Simulation summary

Task: estimate the r2SCAN with HSE06 band edges result for an antimony-for-gallium substitution ($\mathrm{Sb_{Ga}}$) in zinc-blende gallium(III) arsenide [F-43m] (growth conditions most conducive to defect formation).
Answer: energy of defect formation with the Fermi level at the gap centre 1.61 eV

Q: What does r2SCAN with HSE06 band edges give for the hydrogen interstitial ($\mathrm{H_{i}}$) in FO$_{17}$Pr$_5$Se$_3$Si$_2$ [P-1]?
A: The emission bandwidth at 300 K for hole capture by a center of charge 0 is 0.87 eV.

Q: What does r²SCAN give for a (0001) slab of titanium sesquisulfide [R-3] (top layer 3 S, then 3 Ti and, on the other side, top layer Ti, then 3 S)?
A: The mean E$_{surf}$ is 0.92 J m⁻² and the isotropic part of the mean tensile surface stress is -0.8 N/m.

Q: What does r2SCAN+rVV10 give for a (101) slab of Ruddlesden–Popper Ba$_3$Hf$_2$S$_7$ [I4/mmm] (top layer a half layer of S, then HfS, S and Ba, from the bulk band edges)?
A: The ionization potential is 5.33 eV.